PBEsol run on Sr2VO4, (001)-cut slab, about 13 Å thick, with Ba for the outermost Sr finished: average nearest-neighbor distance = 2.112 angstrom, vertical distance between the top and bottom atoms = 10.27 angstrom, substituent–host NN distance in the slab = 2.671 angstrom
LDA run on GaSb, (110) film, about 9 Å thick, with As for the outermost Sb finished: ionization energy = 4.93 eV